First-principles data

crystal & case & method & remark & atoms-in-molecules (AIM) charge on Ru in the ground state [e] & q$_{Bader}$(Ru) with the core hole (hole charge included) [e] \\
\hline
Ru(0001), with a quarter layer of O in hcp hollows (2×2) & surface Ru atom (bonded to O and 9 Ru, and to C of the adsorbate; 1.1 Å below the adsorbate-free surface's top heavy atom) beside the adsorbed product of the step Pt(MeCp)Me3 → C9H15Pt* + H* (Pt(MeCp)Me3 dissociates at a C-H bond of the ring's methyl), coverage 0.99 per nm² & r²SCAN on r²SCAN+rVV10 geometries & the product may have lower forms & 0.28 & -0.04 \\